Relaxed structures from a DFT study of a regular Ga-O bond near the interface of amorphous SiO2 on β-Ga2O3(-201)

They can include metastable forms and reference structures, such as a clean host or a free molecule. Learned potentials proposed many of the starting structures, and made any amorphous part.

A reaction's end (Ga60H2O157Si33), relaxed in r2SCAN:
252
Lattice="10.5862 0 0 0.3246 10.5813 0 0 0 27.0751" pbc="T T T"
Ga 4.102 6.84 0.299
Ga 8 0.596 0.381
Ga 10.266 2.893 0.646
Ga 1.766 4.762 0.692
O 9.788 1.11 0.844
O 3.519 5.165 0.835
O 5.827 7.177 0.894
O 8.052 9.395 0.889
O 1.429 3.028 1.123
O 8.975 6.55 1.057
O 2.075 0.329 1.222
Ga 6.379 8.841 1.323
O 10.775 8.885 1.265
O 6.941 1.643 1.411
O 3.035 8 1.377
O 4.116 2.378 1.475
O 6.296 4.476 1.453
O 5.135 10.112 1.52
O 9.069 3.868 1.567
O 0.833 5.98 1.68
Ga 4.561 4.088 2.214
Ga 0.157 0.075 2.282
Ga 5.317 1.212 2.341
Ga 7.443 3.24 2.306
Ga 6.584 6.105 2.323
Ga 9.039 8.448 2.261
Ga 2.478 2.092 2.409
Ga 1.482 7.544 2.43
Ga 3.528 9.605 2.42
Ga 9.694 5.461 2.542
O 7.205 7.992 2.97
O 0.794 1.518 3.318
O 1.711 9.309 3.328
O 9.527 10.046 3.255
O 2.983 3.676 3.403
O 7.952 5.306 3.444
O 5.08 5.674 3.382
O 10.044 7.28 3.413
O 3.49 0.741 3.459
O 5.782 2.872 3.454
O 6.367 0.09 3.629
O 8.535 2.272 3.647
O 0.136 4.372 3.727
O 4.543 8.529 3.669
O 2.322 6.527 3.784
Ga 8.036 0.597 4.162
Ga 10.229 2.677 4.2
Ga 1.846 4.812 4.239
Ga 4.047 6.865 4.263
Ga 6.202 9.034 4.256
Ga 1.533 9.412 5.223
Ga 3.404 0.929 5.304
Ga 5.58 3.078 5.261
Ga 7.763 5.219 5.288
Ga 9.926 7.311 5.281
O 1.018 7.76 5.847
O 3.207 9.83 5.838
O 5.087 1.402 5.867
O 7.271 3.547 5.858
O 9.454 5.638 5.884
O 0.041 0.03 5.996
O 7.882 0.708 6.037
O 6.566 6.41 6.006
O 8.711 8.504 5.971
O 2.245 2.136 6.076
O 10.083 2.807 6.068
O 4.422 4.251 6.074
O 1.665 4.91 6.1
O 3.836 7.02 6.102
O 6.007 9.155 6.075
Ga 9.38 10.027 7.02
Ga 6.09 0.349 7.108
Ga 0.685 1.55 7.074
Ga 8.291 2.453 7.058
Ga 2.877 3.667 7.114
Ga 10.491 4.54 7.109
Ga 5.039 5.784 7.095
Ga 2.063 6.66 7.083
Ga 7.189 7.913 7.091
Ga 4.217 8.788 7.109
O 9.491 1.208 8.064
O 3.258 5.407 8.118
O 0.517 6.077 8.131
O 5.433 7.535 8.079
O 2.659 8.194 8.094
O 7.61 9.665 8.061
O 4.841 10.347 8.089
O 6.769 1.87 8.152
O 1.086 3.308 8.155
O 8.936 3.938 8.165
O 10.393 8.947 8.244
O 1.683 0.478 8.318
O 6.083 4.715 8.318
O 8.238 6.804 8.275
O 3.905 2.608 8.364
Ga 9.919 7.278 8.837
Ga 3.365 0.936 8.94
Ga 5.586 3.051 8.945
Ga 7.764 5.143 8.909
Ga 1.497 9.38 8.864
Ga 9.333 1.346 9.896
Ga 5.239 7.657 9.938
Ga 7.41 9.809 9.927
Ga 0.925 3.429 10.032
Ga 3.094 5.52 9.971
O 6.965 8.081 10.373
O 9.119 10.264 10.408
O 4.788 5.962 10.479
O 0.393 1.77 10.583
O 2.608 3.869 10.611
O 4.085 8.901 10.567
O 5.916 0.396 10.682
O 1.976 6.763 10.746
O 9.773 7.331 10.693
O 1.27 9.427 10.697
O 3.139 1.14 10.764
O 5.569 3.214 10.814
O 7.623 5.205 10.778
O 10.326 4.591 10.909
O 8.305 2.33 11.191
Ga 7.93 7.082 11.634
Ga 10.159 9.18 11.632
Ga 0.444 6.19 11.693
Ga 2.647 8.35 11.72
Ga 5.729 4.898 11.788
Ga 4.637 10.397 11.803
Ga 1.468 0.675 11.889
Ga 6.424 1.809 11.883
Ga 3.538 2.767 11.986
Ga 8.741 4.16 11.974
O 8.582 8.69 12.511
O 6.353 6.424 12.643
O 10.375 0.167 12.655
O 2.944 9.983 12.656
Ga 9.122 1.429 12.845
O 4.769 1.514 12.765
O 4.188 4.373 12.83
O 0.66 7.865 12.829
O 5.713 9.21 12.83
O 1.929 2.282 12.924
O 8.948 5.972 12.943
O 1.39 5.145 12.996
O 3.611 7.251 12.972
O 7.479 0.766 13.171
O 6.973 3.687 13.158
O 9.673 3.11 13.319
Ga 3.072 5.645 13.55
Ga 7.343 9.58 13.599
Ga 0.833 3.521 13.718
Ga 5.348 7.613 13.664
H 5.25 0.765 14.211
Si 8.359 6.6 14.414
Si 0.51 7.895 14.464
O 7.303 7.855 14.526
Si 6.978 3.863 14.814
O 5.697 0.206 14.905
O 0.848 9.39 14.949
O 9.716 7.264 15.046
O 1.608 6.862 15.054
O 7.775 5.258 15.158
O 0.741 4.172 15.435
O 4.786 7.34 15.379
H 5.305 10.415 15.438
O 7.624 2.538 15.523
O 5.479 3.974 15.476
O 9.207 0.376 15.643
O 3.132 5.172 15.618
Si 1.486 5.493 15.932
Si 0.451 10.445 16.101
O 1.133 1.137 16.311
Si 8.103 1.295 16.442
O 3.215 2.805 16.413
Si 4.163 4.112 16.384
Si 4.868 8.082 16.764
O 3.952 9.459 16.838
O 6.924 0.44 17.152
O 6.389 8.548 17.153
Si 2.103 2.02 17.299
O 0.947 5.918 17.371
O 0.479 9.556 17.442
O 8.998 1.819 17.679
O 4.468 4.614 17.903
O 4.25 7.19 17.986
Si 6.759 9.8 18.108
O 3.035 1.096 18.226
O 8.085 4.168 18.192
O 1.287 2.97 18.332
Si 3.813 10.149 18.322
O 9.149 6.446 18.699
Si 4.866 5.939 18.793
O 6.469 6.158 18.782
Si 10.768 6.279 18.754
Si 8.477 2.757 18.867
Si 0.984 9.216 18.939
O 5.345 10.114 18.906
Si 7.895 5.498 19.095
O 7.969 9.44 19.127
O 2.573 9.469 19.131
O 0.77 7.664 19.29
O 7.121 2.186 19.557
Si 0.631 3.469 19.74
O 0.553 5.081 19.757
O 9.72 2.869 19.888
O 10.548 10.095 19.854
O 4.312 5.912 20.314
Si 9.014 9.778 20.323
O 7.888 5.023 20.64
O 8.126 0.452 21.148
Si 6.979 1.57 21.06
O 1.434 3.065 21.059
O 5.518 0.914 21.286
O 9.135 8.538 21.355
O 3.343 10.311 21.727
Si 4.402 5.612 21.927
Si 7.31 4.381 22.017
O 7.357 2.763 22.077
Si 4.168 0.841 22.175
O 3.571 2.323 22.198
O 5.741 4.737 22.162
Si 2.358 3.357 22.348
O 3.04 4.822 22.335
O 0.92 8.799 22.558
Si 9.862 8.66 22.803
Si 2.192 9.801 22.823
O 4.533 6.902 22.906
O 8.286 4.945 23.164
O 1.208 0.608 23.294
O 9.315 10.022 23.509
O 9.353 7.358 23.623
O 4.59 0.526 23.703
O 1.486 3.117 23.721
O 3.093 9.212 24.023
Si 8.283 6.233 24.144
O 6.743 6.651 24.247
Si 0.945 1.739 24.396
Si 5.232 7.193 24.377
O 5.55 8.771 24.662
Si 4.432 9.908 24.654
O 9.953 1.619 24.755
Si 9.02 0.261 24.901
O 8.713 5.793 25.62
O 4.285 6.681 25.568
O 7.695 0.742 25.658
O 1.699 1.433 25.811
O 9.937 9.708 25.919
O 4.1 10.476 26.133
O 0.239 7.229 26.303
O 1.815 9.376 26.32
Si 2.273 0.168 26.668
O 10.718 4.631 26.706
Si 0.384 8.779 26.691
Si 9.796 6.039 26.772

A reaction's end (Ga60H2O157Si33), relaxed in r2SCAN:
252
Lattice="10.5862 0 0 0.3246 10.5813 0 0 0 27.0751" pbc="T T T"
Ga 4.105 6.842 0.304
Ga 8.003 0.596 0.383
Ga 10.272 2.891 0.648
Ga 1.768 4.764 0.693
O 9.792 1.107 0.846
O 3.522 5.168 0.841
O 5.831 7.178 0.9
O 8.057 9.396 0.899
O 1.435 3.029 1.124
O 8.975 6.54 1.058
O 2.078 0.328 1.225
Ga 6.383 8.842 1.328
O 10.773 8.883 1.27
O 6.949 1.643 1.418
O 3.041 8.002 1.386
O 4.124 2.38 1.48
O 6.303 4.476 1.459
O 5.142 10.114 1.524
O 9.077 3.862 1.577
O 0.84 5.979 1.69
Ga 4.566 4.09 2.217
Ga 0.162 0.076 2.285
Ga 5.324 1.214 2.346
Ga 7.45 3.24 2.313
Ga 6.593 6.106 2.327
Ga 9.043 8.454 2.272
Ga 2.484 2.094 2.411
Ga 1.486 7.546 2.435
Ga 3.534 9.608 2.422
Ga 9.701 5.46 2.544
O 7.211 7.993 2.978
O 0.8 1.521 3.321
O 1.716 9.313 3.334
O 9.534 10.049 3.266
O 2.99 3.678 3.405
O 5.087 5.678 3.386
O 10.05 7.282 3.42
O 3.498 0.744 3.464
O 5.791 2.874 3.461
O 7.961 5.307 3.451
O 6.375 0.094 3.638
O 8.541 2.274 3.658
O 0.141 4.376 3.736
O 4.549 8.535 3.676
O 2.328 6.532 3.792
Ga 8.043 0.6 4.173
Ga 10.237 2.679 4.206
Ga 1.853 4.815 4.24
Ga 4.054 6.869 4.266
Ga 6.207 9.037 4.263
Ga 1.544 9.42 5.229
Ga 3.416 0.935 5.308
Ga 5.596 3.08 5.268
Ga 7.776 5.221 5.295
Ga 9.939 7.317 5.287
O 3.22 9.836 5.848
O 5.099 1.406 5.877
O 7.286 3.55 5.869
O 9.465 5.646 5.894
O 1.031 7.768 5.857
O 0.053 0.037 6.007
O 6.582 6.417 6.013
O 8.726 8.51 5.986
O 7.893 0.713 6.05
O 2.258 2.142 6.079
O 10.095 2.809 6.076
O 4.438 4.257 6.076
O 1.68 4.913 6.102
O 3.852 7.028 6.107
O 6.02 9.162 6.083
Ga 9.393 10.036 7.035
Ga 6.102 0.357 7.119
Ga 0.699 1.557 7.083
Ga 8.305 2.456 7.074
Ga 2.895 3.67 7.115
Ga 10.508 4.543 7.109
Ga 5.055 5.789 7.099
Ga 2.083 6.665 7.084
Ga 7.203 7.919 7.099
Ga 4.236 8.796 7.116
O 9.501 1.214 8.086
O 3.277 5.413 8.117
O 0.539 6.077 8.132
O 5.451 7.545 8.089
O 2.684 8.196 8.109
O 7.621 9.672 8.074
O 4.859 10.352 8.11
O 6.782 1.874 8.17
O 1.103 3.311 8.155
O 8.955 3.943 8.175
O 1.701 0.484 8.318
O 6.101 4.722 8.317
O 8.25 6.814 8.291
O 10.412 8.95 8.251
O 3.921 2.614 8.37
Ga 9.941 7.277 8.832
Ga 7.779 5.146 8.911
Ga 1.516 9.387 8.861
Ga 3.379 0.944 8.954
Ga 5.6 3.063 8.957
Ga 9.345 1.342 9.928
Ga 5.263 7.67 9.948
Ga 7.426 9.819 9.939
Ga 0.939 3.43 10.029
Ga 3.117 5.535 9.969
O 6.984 8.095 10.402
O 9.143 10.252 10.41
O 4.812 5.971 10.47
O 0.411 1.774 10.581
O 2.622 3.883 10.601
O 4.152 8.919 10.635
O 2.009 6.777 10.748
O 9.81 7.314 10.687
O 1.309 9.434 10.697
O 5.964 0.387 10.768
O 3.148 1.147 10.771
O 5.602 3.239 10.817
O 7.653 5.201 10.784
O 10.347 4.579 10.928
O 8.312 2.294 11.258
Ga 7.969 7.048 11.612
Ga 10.209 9.175 11.612
Ga 0.485 6.184 11.691
Ga 2.681 8.368 11.737
Ga 5.735 4.922 11.798
Ga 1.484 0.696 11.896
Ga 6.434 1.842 11.942
Ga 4.663 10.436 11.872
Ga 3.537 2.809 11.979
Ga 8.763 4.141 11.992
O 8.64 8.655 12.479
O 10.38 0.168 12.649
O 6.367 6.463 12.634
O 4.76 1.583 12.749
O 2.953 10.008 12.68
O 4.195 4.412 12.83
O 0.693 7.866 12.827
Ga 9.12 1.406 12.941
O 1.937 2.303 12.923
O 8.966 5.955 12.948
O 1.421 5.155 13.003
O 3.644 7.277 12.981
O 5.711 9.329 13.046
O 6.976 3.686 13.165
O 7.464 0.752 13.319
O 9.687 3.102 13.348
Ga 7.449 9.525 13.544
Ga 3.095 5.681 13.591
Ga 0.848 3.537 13.731
Ga 5.375 7.639 13.7
H 4.746 1.084 14.409
Si 8.391 6.585 14.419
Si 0.542 7.893 14.461
O 7.351 7.857 14.527
Si 6.975 3.866 14.825
O 0.87 9.388 14.945
O 9.752 7.249 15.041
O 1.643 6.866 15.056
O 7.779 5.259 15.161
H 4.001 0.073 15.274
O 4.792 0.62 15.267
O 0.738 4.196 15.439
O 4.786 7.287 15.384
O 7.638 2.549 15.52
O 5.478 3.975 15.479
O 9.256 0.414 15.596
O 3.147 5.179 15.634
Si 1.503 5.501 15.946
Si 0.477 10.452 16.09
O 1.144 1.15 16.287
Si 8.117 1.284 16.404
O 3.168 2.847 16.436
Si 4.168 4.102 16.4
Si 4.817 8.049 16.764
O 3.823 9.358 16.87
O 6.939 0.354 16.989
O 6.338 8.51 17.14
Si 2.088 2.025 17.305
O 0.952 5.932 17.377
O 0.487 9.573 17.436
O 8.961 1.782 17.684
O 4.494 4.577 17.921
O 4.223 7.137 17.986
Si 6.732 9.797 18.027
O 3.004 1.082 18.217
O 8.061 4.155 18.186
O 1.249 2.951 18.343
Si 3.777 10.134 18.309
O 9.135 6.432 18.688
Si 4.863 5.912 18.804
O 6.462 6.157 18.801
Si 10.756 6.279 18.754
O 5.332 10.142 18.833
Si 8.442 2.739 18.859
Si 0.968 9.225 18.943
Si 7.884 5.484 19.095
O 7.94 9.471 19.073
O 2.55 9.481 19.172
O 0.742 7.671 19.288
O 7.08 2.168 19.538
Si 0.594 3.461 19.745
O 0.528 5.075 19.754
O 10.512 10.098 19.839
O 9.681 2.861 19.885
O 4.298 5.889 20.322
Si 8.973 9.776 20.289
O 7.878 5.006 20.641
Si 6.94 1.555 21.043
O 8.086 0.439 21.133
O 1.384 3.067 21.074
O 5.482 0.898 21.274
O 9.097 8.538 21.328
O 3.314 10.298 21.726
Si 4.385 5.596 21.933
Si 7.292 4.364 22.014
O 7.327 2.746 22.06
Si 4.134 0.833 22.165
O 3.538 2.314 22.176
O 5.726 4.724 22.17
Si 2.329 3.35 22.348
O 3.02 4.811 22.344
O 0.888 8.795 22.542
Si 9.828 8.656 22.777
Si 2.164 9.79 22.819
O 4.516 6.887 22.91
O 8.264 4.925 23.167
O 1.184 0.597 23.296
O 9.286 10.011 23.503
O 9.328 7.348 23.596
O 4.553 0.528 23.697
O 1.471 3.106 23.73
O 3.065 9.201 24.021
Si 8.268 6.221 24.135
O 6.731 6.644 24.252
Si 0.926 1.727 24.398
Si 5.22 7.188 24.374
O 5.533 8.77 24.639
Si 4.408 9.9 24.643
O 9.934 1.608 24.755
Si 9.003 0.248 24.896
O 8.712 5.79 25.612
O 4.279 6.686 25.575
O 7.683 0.726 25.663
O 1.682 1.421 25.815
O 9.931 9.7 25.914
O 4.089 10.464 26.129
O 0.233 7.224 26.306
O 1.809 9.367 26.331
Si 2.265 0.161 26.67
O 10.716 4.629 26.71
Si 0.376 8.774 26.693
Si 9.789 6.034 26.768

A reaction's end (Ga60H2O157Si33), relaxed in r2SCAN:
252
Lattice="10.5862 0 0 0.3246 10.5813 0 0 0 27.0751" pbc="T T T"
Ga 4.098 6.865 0.296
Ga 7.998 0.616 0.38
Ga 10.268 2.909 0.64
Ga 1.762 4.785 0.688
O 9.787 1.127 0.846
O 3.515 5.191 0.837
O 5.824 7.202 0.893
O 8.05 9.418 0.901
O 1.434 3.045 1.111
O 8.958 6.549 1.054
O 2.072 0.335 1.212
Ga 6.375 8.865 1.324
O 10.764 8.889 1.272
O 6.945 1.667 1.414
O 3.038 8.022 1.384
O 4.118 2.405 1.472
O 6.297 4.501 1.451
O 5.137 10.139 1.522
O 9.077 3.881 1.575
O 0.836 5.998 1.689
Ga 4.56 4.117 2.209
Ga 0.16 0.097 2.277
Ga 5.318 1.239 2.338
Ga 7.445 3.266 2.305
Ga 6.589 6.13 2.318
Ga 9.035 8.479 2.275
Ga 2.479 2.12 2.403
Ga 1.481 7.567 2.428
Ga 3.528 9.632 2.414
Ga 9.697 5.483 2.539
O 7.203 8.017 2.975
O 0.795 1.546 3.311
O 1.712 9.336 3.326
O 9.531 10.074 3.261
O 2.982 3.705 3.4
O 7.955 5.332 3.444
O 5.084 5.704 3.383
O 10.042 7.305 3.417
O 3.489 0.769 3.454
O 5.783 2.901 3.45
O 6.367 0.12 3.631
O 8.535 2.302 3.652
O 0.137 4.404 3.736
O 4.541 8.563 3.674
O 2.322 6.561 3.794
Ga 8.036 0.627 4.159
Ga 10.232 2.705 4.194
Ga 1.848 4.843 4.24
Ga 4.05 6.896 4.264
Ga 6.201 9.064 4.257
Ga 1.546 9.444 5.218
Ga 3.413 0.965 5.297
Ga 5.585 3.116 5.255
Ga 7.77 5.257 5.286
Ga 9.939 7.345 5.284
O 3.217 9.868 5.841
O 5.093 1.441 5.864
O 7.275 3.586 5.854
O 9.458 5.678 5.892
O 1.028 7.8 5.859
O 0.055 0.063 5.991
O 7.889 0.742 6.035
O 6.58 6.454 6.01
O 8.726 8.54 5.981
O 2.256 2.176 6.064
O 10.091 2.841 6.065
O 4.43 4.293 6.069
O 1.674 4.951 6.106
O 3.849 7.064 6.108
O 6.02 9.195 6.078
Ga 8.299 2.494 7.048
Ga 9.393 10.065 7.013
Ga 6.099 0.391 7.104
Ga 0.702 1.585 7.058
Ga 2.889 3.703 7.109
Ga 10.5 4.583 7.112
Ga 5.051 5.827 7.09
Ga 2.075 6.702 7.095
Ga 7.203 7.957 7.094
Ga 4.231 8.831 7.113
O 9.505 1.236 8.046
O 6.779 1.911 8.145
O 1.101 3.342 8.146
O 3.277 5.448 8.12
O 0.52 6.127 8.135
O 5.457 7.584 8.093
O 2.679 8.238 8.109
O 7.623 9.714 8.07
O 4.853 10.387 8.092
O 8.941 3.984 8.155
O 1.693 0.522 8.317
O 6.095 4.763 8.304
O 8.242 6.864 8.303
O 10.397 8.996 8.262
O 3.915 2.644 8.359
Ga 5.596 3.1 8.931
Ga 7.771 5.189 8.902
Ga 9.927 7.326 8.857
Ga 1.505 9.427 8.861
Ga 3.381 0.972 8.953
Ga 9.359 1.376 9.864
Ga 5.293 7.71 9.95
Ga 7.415 9.895 9.927
Ga 0.965 3.454 10.017
Ga 3.147 5.561 9.975
O 6.998 8.175 10.448
O 4.832 6.019 10.493
O 9.131 10.308 10.459
O 0.405 1.808 10.592
O 2.639 3.913 10.607
O 4.18 8.957 10.641
O 5.912 0.456 10.7
O 2.02 6.819 10.713
O 9.788 7.39 10.727
O 1.294 9.457 10.703
O 3.127 1.172 10.764
O 5.59 3.316 10.784
O 10.372 4.663 10.836
O 7.643 5.29 10.777
O 8.356 2.447 11.07
Ga 0.513 6.223 11.658
Ga 7.957 7.119 11.671
Ga 2.687 8.409 11.694
Ga 10.189 9.203 11.669
Ga 5.745 4.965 11.837
Ga 1.502 0.707 11.89
Ga 6.396 1.944 11.87
Ga 8.798 4.196 11.865
Ga 4.668 10.495 11.885
Ga 3.532 2.84 12.01
O 10.406 0.194 12.671
Ga 9.194 1.514 12.714
O 4.759 1.616 12.744
O 6.374 6.533 12.668
O 8.635 8.668 12.655
O 2.967 10.018 12.672
O 4.184 4.461 12.847
O 0.686 7.849 12.84
O 1.929 2.319 12.92
O 8.96 5.926 12.935
O 3.613 7.297 12.946
O 7.533 0.906 12.961
O 1.412 5.164 12.966
O 6.921 3.684 13.125
O 5.743 9.383 13.1
O 9.689 3.178 13.252
Ga 7.482 9.784 13.5
Ga 3.062 5.713 13.607
Ga 5.3 7.693 13.638
Ga 0.84 3.556 13.71
Si 8.524 6.316 14.487
Si 0.59 7.815 14.476
Si 6.967 3.69 14.803
O 7.418 7.536 14.755
O 1.743 6.79 15.022
O 0.889 9.294 14.991
O 9.863 7.042 15.077
O 7.941 4.973 15.176
O 7.245 10.344 15.248
O 4.786 7.354 15.347
O 7.486 2.308 15.439
O 0.744 4.171 15.428
H 6.301 10.42 15.427
O 5.495 3.94 15.495
O 9.21 0.214 15.652
O 3.161 5.078 15.69
H 7.303 7.807 15.688
Si 1.536 5.446 15.965
Si 0.426 10.348 16.139
Si 7.838 0.942 16.315
O 1.134 1.019 16.364
O 3.247 2.659 16.419
Si 4.179 3.979 16.415
Si 4.76 8.018 16.779
O 3.809 9.34 16.929
O 6.298 8.482 17.177
Si 2.123 1.901 17.322
O 6.621 0.463 17.417
O 0.967 5.934 17.367
O 0.432 9.419 17.459
O 8.764 1.589 17.559
O 4.459 4.45 17.947
O 4.184 7.019 17.926
O 8.035 4.038 18.119
Si 6.593 9.708 18.238
O 3.005 0.982 18.305
O 1.321 2.915 18.304
Si 3.686 10.009 18.422
O 9.077 6.334 18.578
Si 8.384 2.582 18.737
O 6.435 6.047 18.737
Si 10.693 6.196 18.723
Si 4.836 5.815 18.777
Si 7.856 5.359 19.03
Si 0.86 9.11 18.979
O 5.177 9.845 19.066
O 7.838 9.3 19.195
O 2.436 9.364 19.227
O 0.631 7.565 19.354
O 7.055 2.162 19.578
O 9.679 2.681 19.718
Si 0.556 3.357 19.676
O 0.428 4.965 19.692
O 10.421 10.015 19.851
O 4.284 5.86 20.296
Si 8.902 9.698 20.354
O 7.878 4.931 20.59
O 1.313 3.018 21.047
Si 6.931 1.541 21.066
O 8.046 0.392 21.161
O 5.47 0.88 21.292
O 9.053 8.478 21.404
O 3.296 10.262 21.72
Si 4.369 5.557 21.906
Si 7.291 4.336 21.985
O 3.496 2.286 22.113
O 7.332 2.72 22.095
O 5.72 4.696 22.13
Si 4.106 0.813 22.151
Si 2.288 3.319 22.297
O 2.993 4.775 22.29
O 0.869 8.764 22.556
Si 9.816 8.629 22.827
Si 2.145 9.763 22.816
O 4.493 6.84 22.896
O 8.255 4.941 23.127
O 1.163 0.573 23.284
O 9.286 10.002 23.525
O 4.492 0.541 23.7
O 1.459 3.086 23.698
O 9.321 7.337 23.67
O 3.043 9.177 24.02
Si 8.245 6.198 24.143
O 6.706 6.614 24.26
Si 0.925 1.712 24.382
Si 5.2 7.176 24.351
O 5.524 8.764 24.57
Si 4.388 9.883 24.627
O 9.936 1.609 24.759
Si 8.995 0.259 24.904
O 8.679 5.741 25.618
O 4.258 6.712 25.567
O 7.673 0.751 25.662
O 1.697 1.406 25.791
O 9.909 9.72 25.94
O 4.084 10.416 26.128
O 10.778 7.232 26.297
O 1.788 9.36 26.326
Si 2.261 0.146 26.658
O 10.71 4.642 26.709
Si 0.353 8.777 26.695
Si 9.76 6.032 26.761
